Within rVV10, carbon dioxide (CO2) (Pnma) (initial space group Pna21) is found to have an energy relative to the Pnma structure of 0.00 meV/atom. Within PBEsol, CaSb2RuO6 (R3) (uniaxial strain ∥ [0001]: -4.5%, transverse dimensions constant) is found to have a mean distance to the nearest neighbour of 2.048 Å, a shortest distance from Ca to its first shell of neighbours of 2.189 Å and a longest distance from Ca to its first shell of neighbours of 2.377 Å.